According to GGA-PBE, TaMo intermetallic [Cmmm] has a density of 13.61 g/cm^3, a mean distance to the closest neighbouring atom of 2.761 angstrom, a lattice parameter along the a axis of 3.232 angstrom, a b-axis length of 4.668 angstrom, a unit-cell edge length c of 4.477 angstrom and a mean bond length between the Mo site and its 8 nearest neighbours of 2.800 angstrom.